r2SCAN+U run on AsNi3O6 (space group P-1) (remark: the magnetic order is undecided) finished: net moment = 0.00 μB/atom
r2SCANh run on CsCu2I3 (space group Cmcm) finished: net moment = 0.00 μB/atom